Calculated properties

When Nb<sub>2</sub>Ge (P-62m, No. 189) is calculated with r2SCAN, the volume is 17.1 Å³ per atom. When hexacelsian (barium aluminosilicate) (P-3, No. 147) is calculated with r2SCAN, the average surface energy γ<sub>avg</sub> of the Wulff particle is 0.84 J m-2, the dominant facet family's share of the equilibrium crystal shape (ECS) area is 69 %, the equilibrium crystal shape (ECS) flatness is 1.54, the elongation of the equilibrium crystal shape is 1, the equilibrium crystal shape (ECS) sphericity Ψ is 0.83 and the formation energy of a 5 nm nanoparticle is -3.161 eV per atom. We ran r²SCAN+rVV10 on Cs<sub>3</sub>RbPtTe (Pmn2<sub>1</sub>, No. 31) (remark: with spin-orbit coupling) and found that its E<sub>hull</sub> (compound itself excluded from the hull) is 51 meV/atom. When Zr<sub>12</sub>Co<sub>4</sub>As<sub>13</sub> (P-3m1, No. 164) is calculated with r2SCAN, the E<sub>f</sub> is -1.06 eV per atom.